Calculated properties

formula, symmetry, functional, remark, energy difference ΔE with respect to the R3m ordered configuration [meV/atom]
B2NP, "Cm, monoclinic", r²SCAN, doubtful: it includes the strain energy of another functional's geometry, -14.58